DFT results

According to DFT (PBEsol), the MgZrRh (100) surface in No. 129 (16.2 Å film) has a density of states within about 0.2 eV of the Fermi energy of 0.657 states/eV per atom.
At the PBEsol+DMFT level, Ru₂Co₃ in No. 71 shows a calculated band-gap energy of 0.0 eV.
According to DFT (r2SCAN), a Pb-on-In substitution (site 4 of 4) in In₂SiO₅ in No. 2 (1 in 8) has a ΔE_sub of 2.9 eV.
According to DFT (r2SCAN), a Sr-on-Ba substitution in BaCa₂Au₂ in No. 36 (1 in 6) has a lattice parameter a of 4.373 Å, a unit cell dimension b of 14.74 Å, a lattice parameter c of 9.784 Å, a ⟨dNN⟩ (dopant site, 18-fold coordination) of 3.976 Å and a relative change in mean atomic volume of -0.490 %.
At the DFT (r2SCAN) level, the ZrTi₄Co (101) surface in No. 123 (11.4 Å film) shows a nearest-neighbor distance averaged over all atoms of 2.674 Å, a film thickness (nucleus to nucleus) of 10.44 Å and a shortest nearest-neighbor distance of 2.376 Å.
At the DFT (r2SCAN) level, Ag5CuAl4 in Pm shows a lattice parameter a of 2.892 Å, a unit cell dimension b of 4.511 Å and a lattice parameter c of 12.23 Å.
At the DFT (PBEsol) level, the (110) surface of Pt2PdB in Cmcm (9.7 Å film) shows a density of states within about 0.2 eV of the Fermi energy of 0.596 states/eV per atom.
At the DFT (PBEsol) level, the ScCuSnS₃ (110) surface in No. 36 (3.6 Å film) shows an electron affinity (EA) of 3.5 eV.
At the TM level, a Ni-on-Pd substitution (4-fold site) in Pd₃Te₄ in No. 141 (1 in 12) shows a density of states within about 0.4 eV of the Fermi energy of 0.583 states/eV per atom.
At the rev-vdW-DF2 level, the Zr₄Ag (001) surface in No. 139 (10.6 Å film) (remark: doubtful: it includes the strain energy of another functional's geometry) shows an E_surf of 1.6 J m⁻².
According to DFT (r2SCAN), a neutral vacant Co site in Sc₃CoIn₂ in No. 123 (24-atom cell) (remark: doubtful) has a M_tot per cell of 0.139 μB.
At the r2SCAN+rVV10 level, the (100) surface of LaVNiP2 in I-4m2 (3.8 Å film) shows a net magnetic moment μ of 0.4 μ_B/atom.
At the DFT (PBEsol) level, a film with its surfaces parallel to the (100) planes of CeCoGeH (about 10 Å thick, with La for the outermost Ce) shows a density of states within about 0.2 eV of the Fermi energy of 0.691 states/eV per atom.
At the DFT (r2SCAN) level, the Sn₂SiGe₂ (010) surface in No. 12 (7.6 Å film) shows an E_surf of 0.5 J m⁻².
At the hybrid DFT (HSE06) level, BeZnMg₆S₈ in No. 38 shows a mean atomic volume of 21 Å³/atom.
At the SevenNet-l3i5 (machine-learned potential) level, AgPt₃AlGa in No. 26 shows a Hill-averaged shear modulus GH of 33.25 GPa, a Hill-averaged Young's modulus of 93.55 GPa, a highest zone-center phonon frequency of the computed cell of 390.2 1/cm, a Poisson's ratio (Hill) of 0.407, a longitudinal wave velocity of the polycrystalline aggregate of 3.887 km s⁻¹ and a transverse wave speed cT in a polycrystalline solid of 1.541 km s⁻¹.
According to DFT (LDA), Ru₂CoAl₂ in No. 139 has a density of states within about 0.2 eV of the Fermi energy of 0.911 states/eV per atom, a spin polarisation in the vicinity of the Fermi level of -13.79 %, a Hill-averaged shear modulus GH of 107.2 GPa, a Hill-averaged Young's modulus of 275.0 GPa, a C11 of 290.9 GPa and a C12 of 196.0 GPa.
At the SG4 level, the Ti₂GeO₆ (010) surface in No. 15 (12.3 Å film) shows an ionisation energy of 6.4 eV.
According to r2SCAN+D4, Sr substituting for In (3-fold site) in In3Se4 in R-3m (1 in 12) (remark: doubtful) has a density of states within about 0.4 eV of the Fermi energy of 0.177 states/eV per atom.
According to vdW-DF-cx, the YSc₂N₃ (100) surface in No. 129 (9.8 Å film) has an ionisation energy of 3.3 eV.
At the DFT (r2SCAN) level, the orthorhombic MnCoGe (001) surface (3.5 Å film) shows a net magnetic moment μ of 1.9 μ_B/atom.
At the DFT (r2SCAN) level, Mg₃Ru₂Ga₃ in No. 189 shows a density of states within about 0.4 eV of the Fermi energy of 0.456 states/eV per atom.
According to DFT (r2SCAN), the Sc₂Ni₆Si (0001) surface in No. 164 (5.3 Å film) has a work function of 4.7 eV.
At the HSE03 level, Sc5SiTe5 in P-1 shows a density of states within about 0.4 eV of the Fermi energy of 0.264 states/eV per atom.
At the hybrid DFT (HSE06) level, the Sc₂Ni₃Zn (101̄0) surface in No. 194 (8.6 Å film) shows a work function of 3.4 eV.
According to MACE-MPA-0 (machine-learned potential), the (100) surface of Zr5In in Cmmm (8.8 Å film) has an E_surf of 1.5 J m⁻².
According to OFR2, the Ag₂Cu₃Al₈ (110) surface in No. 65 (13.7 Å film) has a density of states within about 0.2 eV of the Fermi energy of 0.331 states/eV per atom.
According to SevenNet-l3i5 (machine-learned potential), the Zr₂NiS₄ (010) surface in No. 8 (3.6 Å film) has an E_surf of 0.5 J m⁻².
According to DFT (PBEsol), a C-on-N substitution in Ga₄NP₂As in No. 6 (1 in 4) has a ΔE_sub of 1.7 eV.
According to hybrid DFT (HSE06), Li substituting for Ti (12-fold site) in Ti5Se4 in I4/m (4% Li) has a density of states within about 0.4 eV of the Fermi energy of 0.495 states/eV per atom.
At the DFT (PBEsol) level, AlB₃PSbAs₂ in No. 8 shows a calculated band-gap energy of 0.0 eV.
According to DFT (LDA), Sr₃CaO₁₂ in No. 5 (remark: doubtful: it includes the strain energy of another functional's geometry) has an alloy formation enthalpy from the Aea2 parent compounds SrO₃ and CaO₃ of 1.417 meV per atom.